| crystal | symmetry | system | theory | result | lab value |
|---|---|---|---|---|---|
| Ag1 Hg1 In1 Se3 | Cm | - | r2SCAN meta-GGA | volume 28.6 Å³ per atom | - |
| ordered InAs0.4Sb0.6 | R3m | +0.75% biaxial strain in the (11-20) plane | DFT (PBEsol) | calculated band gap 0.00 eV | unstrained InAs0.4Sb0.6 (alloy, F-43m): optical gap = 0.1 eV (298 K, approximate composition of gap minimum; may be raised by Moss-Burstein shift, optical absorption) |